According to DFT-LDA, tetragonal ordered Pb2Zn0.5Cd0.5SnTe4 (I4/mmm) (remark: doubtful: it includes the strain energy of another functional's geometry) has an E_f of -0.22 eV per atom.
At the N12 level, AgCuIn2Te4 (I-42m) shows an E_f of -0.22 eV per atom.
According to HSE06 hybrid DFT, tetragonal Ni8P (I4/mmm) (remark: doubtful: it includes the strain energy of another functional's geometry) has an E_f of -0.14 eV per atom.
At the TPSS level, tetragonal TaSrNO2 (I4cm) shows an E_f of -2.41 eV per atom.
According to BLYP, RuGeSi (P4/nmm) has an E_f of -0.06 eV per atom.
At the PBEsol+D3(BJ) level, triclinic Ag3CuGe2S6 (P1) (remark: doubtful: it includes the strain energy of another functional's geometry) shows an E_f of -0.28 eV per atom.
At the r2SCAN+D3(BJ) level, monoclinic ordered Ge1.5Si1.5N4 (Cc) (remark: doubtful: it includes the strain energy of another functional's geometry) shows an E_f of -0.76 eV per atom.
At the vdW-DF3-opt2 level, tetragonal In2Sc2YN5 (I4/mmm) (remark: doubtful: it includes the strain energy of another functional's geometry) shows an E_f of -1.15 eV per atom.
According to HSE06 hybrid DFT, marcasite-type OsTe2 (remark: doubtful: it includes the strain energy of another functional's geometry) has an E_f of -0.28 eV per atom.
According to DFT (PBEsol), tetragonal Zn4Zr5Sc (P4/mmm) has an E_f of -0.21 eV per atom.
At the r2SCAN+rVV10+SOC level, a sheet of SnAsTe3 (R3m) (1 layer) (remark: doubtful: it includes the strain energy of another functional's geometry) shows an E_f of -0.03 eV per atom.
At the rev-vdW-DF2 level, Ge2ZrSnS2Se6 (P1) shows an E_f of -0.48 eV per atom.
At the HSE06 hybrid DFT level, monoclinic HfCs2Cl4Br2 (C2/m) shows an E_f of -2.07 eV per atom.
At the rSCAN level, Mg6SnO8 (Fm-3m) shows an E_f of -2.76 eV per atom.
At the PET-OMAD-S (machine-learned potential) level, tetragonal Zr2Sb (I4/mmm) shows an E_f of -0.72 eV per atom.
According to PBEsol+D3(BJ), triclinic Au3Te6BrCl2 (P1) (remark: doubtful: it includes the strain energy of another functional's geometry) has an E_f of -0.19 eV per atom.